Calculated properties

cubic nickel disilicide in Fm-3m, no. 225, Ga impurity, rich limits set by the pure elements or spontaneous vacancies, ignoring other compounds
functional: r2SCAN
remark: this method missed its lab check; this route is in doubt
equilibrium activation energy for diffusion by the Si vacancy mechanism, relative to its most stable site (Ni-rich limit): 1.44 eV
Q (V_Si mechanism, equilibrium, Si-rich, from the most stable site): 1.61 eV

cubic yttrium sesquioxide, complex of Y-site Ca and an O vacancy defect (CaY–VO), in its lowest form at each charge
functional: r2SCAN
remark: not checked against measurements
min eig(Pij), elastic dipole tensor, q = -1, EF − E_VBM = 0 (positive for expansion): 2.8 eV
intermediate principal component of the defect elastic dipole in charge state -1, Fermi energy at the valence-band maximum, positive for a defect that expands the host: 3.6 eV
highest principal component of the elastic dipole tensor, P_max (charge state -1, Fermi level at the valence band maximum, positive for expansion of the host): 5.5 eV

cubic indium monoarsenide in F-43m, no. 216, in shear on (111) along [11-2], other stresses relaxed
functional: PBEsol
shear stress (true) at 21% applied shear strain: 2.81 GPa
shear stress (true) at 24.5% applied shear strain: 3.00 GPa
shear stress (true) at 28% applied shear strain: 3.12 GPa
shear stress (true) at 31.5% applied shear strain: 3.14 GPa
shear stress (true) at 35% applied shear strain: 3.06 GPa

reaction MoO(acac)2* → Mo(acac)2* + O* on Mo(111), acac: acetylacetonate
functional: rev-vdW-DF2
remark: this method missed its lab check
transition-state energy relative to the adsorbed reactant: 0.65 eV

Ga-doped rutile TiO2 with 1 Ga replacing Ti and 1 interstitial Li per 16 formula units, lowest arrangement found, stress-free, space group Cm
functional: PBEsol
remark: not checked against measurements; the rutile cell can't hold a distortion that may lower it
softest optical mode frequency at Γ (49 atoms per cell, LO-TO splitting not included): 77 1/cm
ω_max(Γ) (optical modes, 49-atom cell, no LO-TO splitting): 812 1/cm

Si dangling bond with one Ge and two O back-bonds close to the interface between a SiO2 overlayer and Ge(001), 1.1 Å into the amorphous SiO2 from interface 2, total charge 0, reaction: Si• + H2 → Si-H + H
functional: r2SCAN+rVV10
remark: one path at one site in one model; the bonds that change differ from those named; the released atom ends up bonded, not free; an end point may not be fully relaxed; the path dips below its start; the same calculation in HSE06 missed its lab check
activation energy of the forward reaction: 1.64 eV
energy of the final state relative to the initial state: 0.25 eV

RP-phase Ba4Hf3O10, (001) film at +2% biaxial strain, space group I4/mmm
functional: r2SCAN+rVV10
remark: not checked against measurements; functionals give different space groups
ΔE_strain relative to the unstrained structure: 206.5 meV per formula unit
mean in-plane stress (positive for tension): 6.1 GPa

4H-carborundum, Ru interstitial (Ru(i)), net spin 1 μB at charge +1 and 0 μB at charge 0, in a metastable form at charge 0
functional: r2SCAN + one-dimensional multiphonon theory with HSE06 coupling
remark: one charge is never the lowest (negative U); a lower electronic state was found; the carrier changes its orbital on the way; such values missed their lab check badly, and real capture can be far faster
hole-capture cross section of the 0 charge state at 300 K, direct multiphonon process: 1.7e-22 cm²

CoH(PF3)4 on the Co/Si-terminated (100) surface of CoSi at an initial I coverage of 3.8 atoms nm⁻², 1.56 nm² cell
functional: rev-vdW-DF2
remark: this method missed its lab check on clean surfaces; the search may have missed a lower arrangement of the layer
Ead (negative = bound): -0.70 eV
ΔE_ads relative to the clean surface (positive = weaker adsorption): 0.01 eV

tetragonal niobium trialuminide in I4/mmm, no. 139, Ag diffusing by the vacancy mechanism, on Al's site, paired with a vacancy of Al
functional: r2SCAN
remark: not checked against measurements
vacancy–solute binding energy, positive for attraction: -0.16 eV

splitting of surface-bound Si2H6 into adsorbed SiH3SiH2 and one hydrogen adatom on the silicon-terminated (110) face of Mo3Si precovered with 5.9 iodine atoms per square nanometer, 1.35 nm² cell
functional: RPBE//rev-vdW-DF2
remark: not checked against measurements; it may split as it lands
reaction energy at infinite separation of the adsorbed species: 0.89 eV

HI(ads) + O(ads) → OH(ads) + I(ads) on Al-terminated Ni2Al3(10-11)
functional: harmonic transition-state theory on RPBE//rev-vdW-DF2
log₁₀(k1/s⁻¹), forward step, per site with θ = 1 for each adsorbed reactant, T = 200 °C: 10.0
log₁₀(k1/s⁻¹), forward step, per site with θ = 1 for each adsorbed reactant, T = 300 °C: 10.4
log₁₀(k1/s⁻¹), forward step, per site with θ = 1 for each adsorbed reactant, T = 400 °C: 10.6
log10 of the reverse reaction rate per site in s⁻¹ at unit coverages and 300 °C: -2.2

thermal ALD of Ni2Si on Ni-terminated δ-Ni2Si(100) (axes b < a < c) from Ni(Me-amd)2, then SiCl4, then H2, doses: 10 Pa for 2 s then 100 Pa for 10 s then 100 Pa for 10 s, with 5 s purges, Me-amd: N,N'-dimethylacetamidinate
functional: a mean-field microkinetic model on r2SCAN+rVV10//rev-vdW-DF2 (worse than guessing on published processes)
remark: this model missed its lab check; growth from the precursor alone may be false; the precursor already loosens a ligand as it lands; the model has no sink for the precursor's carbon, so any that stays limits growth; unlimited, CVD-like growth from an endless supply of gas, off the film's composition
net Ni growth per cycle at 100 °C: 30 atoms/nm²
net Si growth per cycle at 100 °C: 0.025 atoms/nm²

adsorbate-free Ir (111) facet, F atom (bonded to Ta; 4.4 Å above the adsorbate-free surface's top heavy atom) of intact adsorbed TaF5, coverage 0.98 per nm²
functional: r2SCAN ΔSCF on r2SCAN+rVV10 geometries
remark: not checked against measurements
initial-state part of the F 1s shift (relative to F bonded to Ta in gaseous TaF5, a mean over 5 such atoms, after adding the adsorbate-free surface's work function): -0.95 eV

rhombohedral aluminum(III) oxide(01-11) surface in R-3c, no. 167, corundum-type structure, 11.8 Å slab, relaxed in the 1×1 cell, a corrugated cut whose sides interlock by 0.44 Å, with O outermost on both sides, for the O atom 0.28 Å below the outermost atom
functional: r2SCAN
remark: may depend on the slab's thickness
outward displacement from the ideal bulk position: 0.23 angstrom
in-plane displacement from the bulk position: 0.45 angstrom
q_Bader: -1.65 e
nearest O–Al separation: 1.786 angstrom

neutral hydrolysis of the Hf–N bond of Hf(OH)3-NHHf(OH)3 (a model cluster for the oxidized hafnium nitride surface) in water, 3 further explicit waters, in pure water, hydrolysis
functional: PBE0-D3(BJ)/SMD//B3LYP-D4
remark: this method missed its lab check; the metal has fewer neighbors than in many solids, so may react far more easily than its film; the metal may hold too few waters; ωB97M-V's barriers on metals are below measured ones; forms with a further bridge, which can be much lower, were left out
largest free energy barrier at 25 °C measured from the reactants or any preceding minimum: 61.7 kJ/mol
log10 of the Eyring rate constant per bond (s⁻¹) in pure water at 25 °C: 2.0

interstitial Ti in amorphous W64B20N16, relaxed from the largest voids, mean over sites
functional: r2SCAN
remark: a learned potential made the glass
Bader charge of Ti at the transition state of the easiest hop: 1.47 e
Bader volume of Ti at the transition state of the easiest hop: 9.2 Å^3
μ(Ti) at the saddle point, lowest-barrier hop: 0 Bohr magnetons
minimum Ti–neighbour separation at the saddle point of the most facile hop: 1.99 angstrom

orthorhombic hafnium(IV) oxide in Pca21, no. 29, complex of O-site F and Hf-site Ti (FO–TiHf), charge 0, spin 1/2, on the O site with 3 Hf at a mean 2.10 Å, about C1 symmetry
functional: HSE06
remark: the electron may be partly the host's own
sum of F atomic spin populations: 0.01 electrons
sum of Hf atomic spin populations: 0.01 electrons
sum of O atomic spin populations: 0.06 electrons
sum of Ti atomic spin populations: 0.91 electrons

wurtzite gallium mononitride, complex of Ga-site Mn and Ga-site Zn (MnGa–ZnGa), charge +1, spin 1, about Cs symmetry, nucleus: Ga with 4 N at 1.92 to 2.03 Å, 3.2 Å from the atom with the most spin, mean of 2 alike
functional: r2SCAN on HSE06 geometries
remark: the isotropic part lacks core polarization; in a test radical the isotropic part was over 25% off the all-electron value
isotropic hf interaction constant a of ⁶⁹Ga: 27.0 MHz
Ga-69 dipolar hyperfine constant A_dip (A∥ = A_iso + 2A_dip): 2.22 MHz

orthorhombic titanium disilicide in Fddd, no. 70, interstitial Ir diffusion, axes a < b < c
functional: r2SCAN
q_Bader(Ir) at the transition state: -1.76 e
μ(Ir) at the transition state: 0 Bohr magnetons
transition-state relaxation volume: 21.6 Å^3
d_min(Ir-Si) at the TS: 2.32 angstrom
d_min(Ir-Ti) at the TS: 2.52 angstrom

NiCl2* dissociation to NiCl* and Cl* on the Ni/Si-terminated NiSi(111) surface at a preadsorbed N(CH3)2 coverage of 3.5 nm⁻², 1.16 nm² cell
functional: rev-vdW-DF2
remark: this method missed its lab check on clean surfaces' barriers; the layer rearranges into a higher form than its reference, and a lower one may exist
Ea,rev (from separately adsorbed products): 1.27 eV
apparent activation energy relative to the gas-phase reactant: -2.90 eV
ΔETS relative to the clean surface (gas-phase reference for both): 1.04 eV

monoclinic (P21/c) HfO2 with Sr on 6.25% of the cation sites and W on 6.25% of the cation sites, stress-free, one quasi-random Hf28Sr2W2O64 cell
functional: r2SCAN+rVV10
mean Born effective charge on Sr atoms: 2.64 e
mean Born effective charge on Hf atoms: 5.18 e
mean Born effective charge on W atoms: 6.76 e
mean Born effective charge on O atoms: -2.56 e

silicon (amorphous, hydrogenated, 10 at.% H, cell formula H12Si108), reaction Si-Si + H2S → Si-SH + H-Si of one molecule with one Si-Si bond, at one 2.41 Å bond picked as typical, with the attacked Si bonded to 4 Si, and the leaving Si to 4 Si at angles of 90°, 107° and 118° to the bond
functional: transition-state theory on r2SCAN+rVV10
remark: not checked against measurements; a learned potential made the glass; may be several orders of magnitude too high; no tunnelling or back reaction
log10 of the rate constant in s⁻¹ from the pre-reaction complex at 25 °C: -6.3

SiO2(101) (α-cristobalite, 4.9 single silanols/nm²), reaction O-AlBr2* + NH3 → O-AlBr(NH2)* + HBr (co-reactant's ligand exchange; following O-H* + AlBr3 → O-AlBr2* + HBr; the grafted Al is bonded to one O and one OH of the surface), 1.63 nm² cell
functional: r2SCAN+rVV10
remark: other bonds change too
ZPE contribution to ΔE_rxn (separated products relative to separated reactants): 0.01 eV

the reactant complex of the gas-phase ligand exchange Co(tmeda)Cl2 + SiH3N(CH3)2 → Co(N(CH3)2)(tmeda)Cl + SiH3Cl, quartet; tmeda: tetramethylethylenediamine
functional: PBE0-D3(BJ)//ωB97X-D3(BJ)
remark: not checked against measurements
H − H(separated reactants) at 298 K: -28.1 kJ/mol

ZrSSe(S-Zr-Se)/HfSe2 on sliding AbC AbC → AbC BcA, ZrSSe on top and its atoms listed from the bottom, sites lettered from the bottom, anions in capitals, strained to a common lattice
functional: rev-vdW-DF2
remark: not checked against measurements
in-plane lattice parameter a: 3.723 angstrom
change in the electrostatic potential discontinuity, top-side minus bottom-side vacuum: -45.1 mV
switchable 2D sheet polarization (half the size of the change in dipole per area normal to the plane): 0.200 pC/m

(110)-oriented germanium in which every top surface atom carries one H atom, etch step (*Ge)(*GeH)2GeH + Cl2(g) → (*Ge)(*GeH)GeHCl + *GeHCl (Cl2 breaking the Ge-Ge chain bond), 1.36 nm² cell
functional: rev-vdW-DF2//r2SCAN+rVV10
remark: not checked against measurements
product energy relative to the separated reactants: -1.64 eV

cubic nickel in Fm-3m, no. 225, [010] step on the (100) surface, unreconstructed, one layer high, from the vicinal (701) surface with terraces 12.1 Å wide
functional: LDA on rescaled PBEsol geometries
remark: such dipoles came out smaller than the few measured ones
dipole moment per step-edge period μ_step (positive for a work function decrease): 0.186 D

gas-phase reaction Ru(C2H5)Cp(CO)2 + Si(NH2)4 → Ru(C2H5)(NH2)(CO)2 + Si(NH2)3(cyclo[CHCHCHCHCH]), second reactant: a molecular model of an amino group; surface modeled: silicon nitride
functional: transition-state theory with Eckart tunneling on PW6B95-D3(BJ)//ωB97X-D3(BJ)
remark: not checked against measurements; in ωB97M-V at 300 °C it's limited by the products' separation, so only an upper bound; another of the model's groups binds in the highest saddle, which may lie too low
log₁₀ of the rate coefficient in cm³ molecule⁻¹ s⁻¹ at 100 °C in the high-pressure limit: -42.4
log₁₀ of the rate coefficient in cm³ molecule⁻¹ s⁻¹ at 200 °C in the high-pressure limit: -35.0
log₁₀ of the rate coefficient in cm³ molecule⁻¹ s⁻¹ at 300 °C in the high-pressure limit: -30.9
log₁₀ of the rate coefficient in cm³ molecule⁻¹ s⁻¹ at 400 °C in the high-pressure limit: -28.7

amorphous Ga-Zn oxide (Ga:Zn = 1:2), O atom (bonded to 2 Ga and 2 Zn at 1.86 to 2.45 Å), defect-free, quenched sample 4
functional: r2SCAN
remark: such values missed their lab check; a learned potential made the glass
oxygen-17 quadrupolar coupling C_Q: -3.64 MHz
asymmetry ηQ of the quadrupole coupling tensor: 0.74

amorphous In-Zn oxide (In:Zn = 5:1), Zn atom (neighbours O at 1.85, 1.91 and 1.94 Å; nearest metal Zn at 3.28 Å; 2.68 Å from the defect) at an O vacancy (charge +2; the missing O was bonded to 3 In and 1 Zn; nearest metals In at 2.2 Å, In at 2.3 Å, Zn at 2.7 Å, In at 2.7 Å and In at 3.4 Å)
functional: r2SCAN
remark: not checked against measurements; a learned potential made the glass; without the cell's charged background, about 0.2 eV higher per unit of positive charge; with the core hole its sign may differ
initial-state Zn 1s core-level binding energy shift relative to the Zn average in the defect-free film: 0.62 eV
initial-state zinc 1s core-electron binding energy minus that of the same atom without the defect: 0.61 eV

Aurivillius-phase strontium bismuth tantalum oxide in Cmc21, no. 36, Ta-site Er (ErTa), with the pure elements as reservoirs
functional: HSE06
remark: a hybrid suits this metal reservoir poorly; the guest's 4f shell is frozen; not checked against measurements
formation energy with the Fermi level at midgap: 2.10 eV
defect charge state q (EF at midgap): -2 e
charge-state 0 formation energy (EF at the VB maximum): 3.58 eV
charge-state -2 formation energy (EF at the VB maximum): 5.86 eV